ωB97X-D3(BJ) gives the gas-phase ligand-exchange reaction SiF4 + SiH2I2 → SiF3I + SiH2FI a Si-I distance (new bond, first product) of 2.37 Å, a Mayer bond order between the newly bonded Si and I atoms in the first product of 1.26, a Hirshfeld charge of Si in the first product of 0.53 e, an interatomic distance R(Si-F) of the newly created bond in the second product of 1.60 Å, a Mayer bond order between the newly bonded Si and F atoms in the second product of 1.11 and a Hirshfeld charge at the Si center of the second product of 0.39 e.
ωB97X-D3(BJ) predicts that the reaction of SiH2I2 with CH3SH to form SiH2ISCH3 and HI in the gas phase has a length of the first reactant's silicon–iodine bond undergoing reaction of 2.41 Å, a MBO of the reacting Si–I bond in reactant 1 of 1.18, a Hirshfeld charge of Si in the first reactant of 0.24 e, a reacting H-S bond distance in reactant 2 of 1.34 Å and a Mayer's bond order for the reacting hydrogen-sulfur bond in the second-listed reactant of 0.98.